[HSEsol] BaMg3Se4 (I-42m): formation energy = -1.54 eV/atom
[r2SCAN meta-GGA] scandium niobium nickel silicide (ScNbNi2Si2) (No. 31): density = 6.18 g/cm³, energy above competing phases = 18 meV/atom, cohesive energy = 5.66 eV/atom, states at Fermi level = 0.20 per eV per atom
[r2SCAN meta-GGA] CoBeSi (Imm2): largest atomic moment = 0.60 μB, magnetisation = 0.00 T, size of the spin polarisation at Fermi level = 0.0 %, lead of parallel spins over the best other order = -7 meV per magnetic atom
[r2SCAN+U] sodium iron oxide (Na2FeO3) (No. 15): volume = 12.4 Å³/atom
[r2SCAN meta-GGA] lutetium iron silicide (LuFe4Si2) (No. 65): volume = 14.2 Å³/atom
[rev-vdW-DF2] silver gold bromide (AgAuBr4) (No. 14): volume = 27.5 Å³/atom
[DFT (PBE)] intermetallic NpRh3Sn2 (No. 191): density = 10.87 g/cm³, energy above competing phases = 128 meV/atom, cohesive energy = 5.07 eV/atom, states at Fermi level = 1.08 per eV per atom
[r2SCAN+rVV10] bismuth indium telluride (BiIn2Te2) (No. 164): density = 6.31 g/cm³, energy above competing phases = 24 meV/atom, cohesive energy = 2.90 eV/atom
[r2SCAN+rVV10] Ta3Co2B3Te (No. 12) (remark: the magnetic order is undecided): largest atomic moment = 0.66 μB, magnetisation = 0.00 T, size of the spin polarisation at Fermi level = 0.0 %, lead of parallel spins over the best other order = -1 meV per magnetic atom
[r2SCAN meta-GGA] Co7Ni (P-6m2): net magnetic moment = 1.64 μB/atom
[r2SCAN meta-GGA] manganese iridium phosphide (Mn2Ir4P) (No. 139): density = 15.41 g/cm³, energy above competing phases = 86 meV/atom, cohesive energy = 5.86 eV/atom, states at Fermi level = 0.54 per eV per atom
[HSE06 hybrid DFT] Cu2ZnTiSe4 (I-4): calculated band gap = 1.52 eV
[DFT (PBE)] iron bromide (FeBr3) (No. 1): formation energy = -0.46 eV/atom; vs expt.: FeBr3 (R-3): formation enthalpy -268.2 kJ/mol (298 K)
[HSE06 hybrid DFT] cesium rubidium arsenide (CsRb2As) (No. 164): calculated least direct gap = 0.70 eV
[r2SCAN+D4] Ge3As2Te3 (No. 160): volume = 26.6 Å³/atom
[r2SCAN meta-GGA] sodium aluminum sulfide (NaAlS2) (No. 166): formation energy = -1.38 eV/atom
[PBEsol+DMFT at 600 K with a fixed double counting, paramagnetic] intermetallic CoNi5Rh (No. 8), double counting: fixed, kelvin: 600: paramagnet's gap by DMFT = 0.0 eV, mass enhancement by DMFT = 2.1, electronic heat capacity coefficient γ by DMFT, per formula unit = 95.5 mJ/(mol K²), paramagnet's largest lasting local moment along one axis by DMFT = 1.1 μB, largest instantaneous local moment along one axis by DMFT = 1.73 μB
[r2SCAN meta-GGA] vanadium boride (VB2) (No. 166): bulk modulus = 275 GPa; vs expt.: VB2 (P6/mmm): bulk modulus 286 GPa
[r2SCAN+rVV10] cerium gold antimonide (Ce3Au3Sb4) (No. 220): formation energy = -0.97 eV/atom
[DFT (PBE)] SrP2O3N2 (No. 26): net magnetic moment = 0.00 μB/atom
[r2SCAN meta-GGA] intermetallic Ta2V3Os3 (No. 5), no spin: formation energy = -0.32 eV/atom
[r2SCAN+U+rVV10 fit to orders] Cs2Cr2Cl5F (No. 9), transition: Néel: Curie-Weiss temperature by the fit to orders = 59 K, magnon bandwidth by the fit to orders = 36 meV, magnon speed by the fit to orders = 5.8 km/s
[r2SCAN meta-GGA] barium magnesium fluoride (BaMgF4) (No. 36): electronic permittivity = 2.23, lowest optical vibration at Γ = 55 cm⁻¹, highest vibration at Γ, with the longitudinal shift = 569 cm⁻¹
[HSE06 hybrid DFT] ikunolite (Bi4S3) (R-3m): calculated band gap = 0.00 eV